With mBJ, we obtain for monoclinic Ga1 Nb1 O5 Sr1 (C2/c) an effective mass of electrons of 1.25 m₀. Calculations on an isolated sheet of monoclinic Bi4 Sb2 Se4 Te5 (Cm) (thickness of 2 layers) with r²SCAN+D3(BJ) yield an effective mass of electrons of 0.12 m₀. Calculations on tetragonal Cu2 I4 Zn1 (I-42m) with PBEsol yield an effective mass of electrons of 0.21 m₀. With HISS+SOC, we obtain for 2H-SrNiO3 an effective mass of electrons of 1.25 m₀.